Relaxed structures from a DFT study of these cases:
- cleavage on the (101) plane of IrSi (Pnma); MnP-type structure, axes b < a < c
- the (101) surface of IrSi (Pnma); MnP-type structure, axes b < a < c, cut between atomic planes 0.98 Å apart, with Si outermost on both sides

They can include metastable forms, forms that only their symmetry keeps from distorting, and reference structures, such as a clean host or a free molecule. Many lattices were held, and may come from another functional. Learned potentials proposed many of the starting structures, and made any amorphous part.

A slab (16 Ir and 16 Si atoms), relaxed in r2SCAN with the first 8 atoms held:
32
Lattice="3.2505 0 0 0 8.3678 0 0 0 28.1" pbc="T T F"
Ir 0.813 2.184 12.833
Ir 2.438 6.379 12.845
Si 0.813 4.619 13.047
Si 0.813 8.21 13.571
Si 2.438 1.767 14.554
Si 2.438 5.358 15.078
Ir 0.813 3.599 15.28
Ir 2.438 7.794 15.292
Si 2.438 2.666 6.375
Si 2.438 6.352 6.82
Ir 0.813 4.493 6.951
Ir 2.438 0.385 7.147
Ir 0.813 6.814 8.668
Si 0.813 0.913 8.833
Ir 2.438 2.741 8.751
Si 0.813 4.516 9.397
Si 2.438 6.441 10.418
Si 2.438 1.682 10.94
Ir 0.813 8.29 11.099
Ir 2.438 4.132 11.161
Ir 2.438 1.688 17.026
Ir 0.813 5.846 16.964
Si 0.813 8.296 17.185
Si 0.813 3.537 17.707
Si 2.438 5.462 18.728
Si 2.438 0.697 19.292
Ir 0.813 7.237 19.374
Ir 2.438 3.164 19.457
Ir 0.813 1.225 20.978
Ir 2.438 5.485 21.175
Si 0.813 3.626 21.306
Si 0.813 7.311 21.75

A slab (16 Ir and 16 Si atoms), relaxed in r2SCAN with the first 8 atoms held:
32
Lattice="3.2505 0 0 0 8.3678 0 0 0 30.6" pbc="T T F"
Ir 0.813 2.184 14.34
Ir 2.438 6.379 14.353
Si 0.813 4.619 14.554
Si 0.813 8.21 15.078
Si 2.438 1.767 16.061
Si 2.438 5.358 16.585
Ir 0.813 3.599 16.787
Ir 2.438 7.794 16.799
Si 0.813 5.6 6.427
Si 2.438 6.336 8.328
Ir 0.813 4.622 8.48
Ir 2.438 0.287 8.762
Ir 2.438 2.796 10.143
Si 0.813 0.94 10.328
Ir 0.813 6.765 10.259
Si 0.813 4.482 11
Si 2.438 6.408 11.934
Si 2.438 1.688 12.39
Ir 0.813 8.327 12.581
Ir 2.438 4.078 12.715
Ir 2.438 1.709 18.49
Ir 0.813 5.848 18.491
Si 0.813 8.31 18.663
Si 0.813 3.498 19.295
Si 2.438 5.437 20.173
Si 2.438 0.705 20.686
Ir 0.813 7.315 20.876
Ir 2.438 3.16 21.007
Ir 2.438 5.441 22.521
Ir 0.813 1.062 22.599
Si 0.813 6.948 23.261
Si 2.438 0.374 24.133

A slab (16 Ir and 16 Si atoms), relaxed in r2SCAN with the first 8 atoms held:
32
Lattice="3.2505 0 0 0 8.3678 0 0 0 27.4" pbc="T T F"
Si 2.438 1.767 12.123
Si 2.438 5.358 12.647
Ir 0.813 3.599 12.849
Ir 2.438 7.794 12.861
Ir 2.438 1.68 14.566
Ir 0.813 5.853 14.554
Si 0.813 8.289 14.768
Si 0.813 3.512 15.292
Si 0.813 0.86 6.426
Ir 2.438 2.605 6.379
Ir 0.813 6.801 6.364
Si 0.813 4.447 6.916
Si 2.438 6.437 7.961
Si 2.438 1.665 8.525
Ir 2.438 4.126 8.719
Ir 0.813 8.293 8.718
Ir 0.813 2.18 10.411
Ir 2.438 6.376 10.413
Si 0.813 4.618 10.616
Si 0.813 8.207 11.156
Si 2.438 5.44 16.26
Si 2.438 0.661 16.799
Ir 2.438 3.1 17.004
Ir 0.813 7.271 17.002
Ir 0.813 1.153 18.696
Ir 2.438 5.354 18.698
Si 0.813 3.614 18.89
Si 0.813 7.21 19.454
Si 2.438 0.832 20.499
Ir 0.813 2.674 21.036
Si 2.438 4.419 20.989
Ir 2.438 6.846 21.051

A slab (16 Ir and 16 Si atoms), relaxed in r2SCAN with the first 8 atoms held:
32
Lattice="3.2505 0 0 0 8.3678 0 0 0 28.1" pbc="T T F"
Ir 0.812 2.184 12.834
Ir 2.437 6.379 12.846
Si 0.812 4.619 13.047
Si 0.812 8.21 13.571
Si 2.437 1.767 14.555
Si 2.437 5.358 15.079
Ir 0.812 3.599 15.28
Ir 2.437 7.794 15.292
Si 0.812 2.203 6.683
Si 2.437 6.322 6.851
Ir 0.812 4.577 7.01
Ir 2.437 0.409 7.08
Ir 2.437 2.696 8.701
Ir 0.812 6.874 8.693
Si 0.812 0.9 8.913
Si 0.812 4.544 9.389
Si 2.437 6.465 10.42
Si 2.437 1.695 10.942
Ir 2.437 4.134 11.116
Ir 0.812 8.302 11.133
Ir 2.437 1.676 16.993
Ir 0.812 5.843 17.01
Si 0.812 8.282 17.184
Si 0.812 3.513 17.706
Si 2.437 5.434 18.737
Si 2.437 0.71 19.213
Ir 2.437 3.104 19.433
Ir 0.812 7.282 19.425
Ir 0.812 1.202 21.046
Ir 2.437 5.401 21.116
Si 0.812 3.656 21.275
Si 2.437 7.775 21.443
